{"formula": "rhombohedral Au2In3Sb", "sg": "R3m", "xc": "r2SCAN meta-GGA", "ρ_ab (phonon-limited, 300 K) [micro-ohm cm]": 19.97, "c-axis ρ_e-ph at 300 K [micro-ohm cm]": 19.25, "EPC constant λ": 0.586, "mean free path of electrons at 300 K [nm]": 7.697}
{"formula": "MgCu2SiSe4", "sg": "Pmn21", "xc": "GGA-PBEsol", "E_form [eV per atom]": -0.5}
{"formula": "orthorhombic BaBiInS5Sr", "sg": "Cmc2_1", "xc": "GGA-PBEsol", "static dielectric constant ε_0": 22}
{"formula": "orthorhombic cesium auride (CsAu)", "sg": "Cmcm", "xc": "vdW-DF-cx", "E_form [eV per atom]": -0.3}
{"formula": "rhombohedral BaF6V", "sg": "R-3m", "xc": "PBEsol+U+SOC", "remark": "doubtful", "effective mass of electrons [m_e]": 7.91}
{"formula": "tetragonal barium orthosilicate (Ba2SiO4)", "sg": "I4/mmm", "measured": "Ba2SiO4 (Pnma): refractive index = 1.81 (at 589 nm, least principal value)", "xc": "HSE06+BSE", "refractive index at 589 nm including excitonic effects": 2.121}
{"formula": "monoclinic AlGa2LaSb4", "sg": "C2/m", "case": "lattice fixed to that of InGa2AlSb4", "xc": "GGA-PBEsol", "remark": "without LO-TO splitting", "highest phonon wavenumber at q = 0 (without LO–TO splitting) [cm⁻¹]": 240}
{"formula": "cubic Cr2Rh", "sg": "Fd-3m", "xc": "SevenNet-l3i5 (machine-learned potential)", "mean atomic volume [Å³/atom]": 13}
{"formula": "tetragonal Ag3Pt4", "sg": "I4/mmm", "xc": "EAM (force field)", "remark": "without LO-TO splitting", "highest phonon wavenumber at q = 0 (without LO–TO splitting) [cm⁻¹]": 172}
{"formula": "tetragonal InNbZr2", "sg": "P4/mmm", "xc": "GGA-PBEsol", "remark": "without LO-TO splitting", "highest phonon wavenumber at q = 0 (without LO–TO splitting) [cm⁻¹]": 198}
{"formula": "orthorhombic Ge2La2Sc", "sg": "Immm", "xc": "GGA-PBEsol", "polycrystalline P-wave velocity [km s⁻¹]": 4.473, "S-wave velocity of the polycrystalline material [km s⁻¹]": 2.601, "θ_D from elastic constants [K]": 292.4}
{"formula": "monoclinic ordered MgSb1.5As0.5", "sg": "C2", "xc": "SCAN", "mean atomic volume [Å³/atom]": 29}
{"formula": "hexagonal close-packed titanium", "xc": "MS-PBEl", "average DOS within approximately ±0.2 eV of the Fermi level [states/eV per atom]": 0.975, "average v_F [10⁵ m/s]": 3.036}
{"formula": "monoclinic Cu2NiSn4", "sg": "C2/m", "case": "under uniaxial strain of +2% in the [001] direction, other dimensions fixed", "xc": "r2SCAN meta-GGA", "average DOS within approximately ±0.2 eV of the Fermi level [states/eV per atom]": 0.344, "energy relative to the unstrained structure [meV/atom]": 3.440, "σ_uniaxial (tensile > 0) [GPa]": 2.776}
{"formula": "tetragonal Cl4I2K2S", "sg": "I4/m", "xc": "r2SCAN meta-GGA", "effective mass of electrons [m_e]": 0.54}
{"formula": "Mn3Pb", "sg": "P63/mmc", "xc": "WC", "average DOS within approximately ±0.2 eV of the Fermi level [states/eV per atom]": 1.029, "spin polarization around the Fermi energy [%]": -45.97, "largest on-site spin moment [μ_B]": 3.405}
{"formula": "monoclinic AlO4W", "sg": "C2/m", "xc": "GGA-PBEsol", "remark": "without LO-TO splitting", "highest phonon wavenumber at q = 0 (without LO–TO splitting) [cm⁻¹]": 874}
{"formula": "RbCa2TaO5", "sg": "Immm", "xc": "CAM-B3LYP", "calculated energy gap [eV]": 8.0}
{"formula": "orthorhombic CuHfNbRu", "sg": "Pmmm", "xc": "r2SCAN meta-GGA", "theoretical density [g/cm^3]": 11.22, "avg. NN distance r_NN [Å]": 2.737, "lattice parameter a [Å]": 3.148, "cell length b [Å]": 4.477, "c [Å]": 4.577, "mean bond length between the Hf site and its 12 nearest neighbours [Å]": 2.896}
{"formula": "monoclinic AlAsB5P5", "sg": "Pm", "case": "uniaxial strain ε = +1% along [010]", "xc": "r2SCAN meta-GGA", "mean atomic volume [Å³/atom]": 13}
{"formula": "Mg2SeTe", "sg": "I-42d", "xc": "PET-OMat-S+D3(BJ) (machine-learned potential)", "mean atomic volume [Å³/atom]": 29}
{"formula": "orthorhombic Nb5Ti", "sg": "Cmmm", "case": "external pressure of 5 GPa", "xc": "HSE06 hybrid DFT", "calculated energy gap [eV]": 0.0}
{"formula": "trigonal Cl6Cs2InLi", "sg": "P-3m1", "xc": "r2SCAN meta-GGA", "E_form [eV per atom]": -2.0}
{"formula": "tetragonal B4CO4", "sg": "I-4", "case": "external pressure of 5 GPa", "xc": "GGA-PBEsol", "lowest q = 0 optical phonon frequency ν_opt (minus sign if imaginary) [cm⁻¹]": 482.0, "isotropic average of the lattice thermal conductivity tensor at 300 K [W m⁻¹ K⁻¹]": 180.8, "lattice contribution to the thermal conductivity normal to the c axis at 300 K [W m⁻¹ K⁻¹]": 181.5, "c-axis phonon thermal conductivity κ_ph at T = 300 K [W m⁻¹ K⁻¹]": 179.4, "average lattice thermal conductivity of the isotopically pure crystal at 300 K [W m⁻¹ K⁻¹]": 194.9}
{"formula": "L12 Cu3Pd", "sg": "Pm-3m", "xc": "r²SCAN+rVV10", "average DOS within approximately ±0.2 eV of the Fermi level [states/eV per atom]": 0.341, "energy difference ΔE with respect to the I4/mmm phase [meV/atom]": -8.39}
{"formula": "monoclinic HgSeTe2Zn2", "sg": "Cm", "xc": "r2SCAN meta-GGA", "lowest q = 0 optical phonon frequency ν_opt (minus sign if imaginary) [cm⁻¹]": 30.80}
{"formula": "orthorhombic Br3ClCs2I2Sn", "sg": "Fmm2", "xc": "GGA-PBEsol", "remark": "doubtful", "reciprocal of the direction-averaged inverse hole effective mass [m_e]": 0.877}
{"formula": "Ga3AlN3Sb", "sg": "Cm", "case": "on the lattice of In3AlN3Sb", "xc": "r2SCAN meta-GGA", "lowest q = 0 optical phonon frequency ν_opt (minus sign if imaginary) [cm⁻¹]": -65.25}
{"formula": "tetragonal BaN2Zr", "sg": "P4/nmm", "case": "external pressure of 16 GPa", "xc": "BLYP", "remark": "doubtful", "static dielectric constant ε_0": 24}
{"formula": "orthorhombic zinc diarsenide (ZnAs2)", "sg": "Pna2_1", "xc": "HSE06 hybrid DFT", "remark": "without LO-TO splitting", "highest phonon wavenumber at q = 0 (without LO–TO splitting) [cm⁻¹]": 278}
{"formula": "tetragonal B2Ru2Tb", "sg": "I4/mmm", "case": "uniaxial strain ε = -1.5% along [110]", "xc": "PBEsol+DMFT", "largest paramagnetic-state d-shell local moment at long times [μ_B]": 0.120, "maximum equal-time d-shell moment [μ_B]": 1.498, "mass enhancement m*/m": 1.106}
{"formula": "tetragonal Br2PSbSr4", "sg": "I-4m2", "case": "external pressure of 1 GPa", "xc": "MACE-MPA-0 (machine-learned potential)", "mean atomic volume [Å³/atom]": 34}